Computed values

We ran DFT (LDA) on a substitutional Nb impurity at the Zn site in stannite copper zinc germanium sulfide (I4̄2m, no. 121) (1 in 5) (remark: doubtful: it includes the strain energy of another functional's geometry) and found that its substitution energy is 1.24 eV. We ran DFT-HSE06 on a substitutional Ti impurity at the Mn site in tetragonal MnCrAs (P4/nmm, no. 129) (1 in 8) (remark: doubtful) and found that its substitution energy is -0.44 eV. When Ti substituting for W (next to 12 V and 2 W) in V13W3 (Amm2) (1 in 6) is calculated with DFT-r2SCAN, the substitution energy is 0.45 eV. We ran DFT-PBEsol on a substitutional Te impurity at the Se site in orthorhombic Ti₃NSe (Cmcm, no. 63) (1 in 6) and found that its substitution energy is 1.51 eV.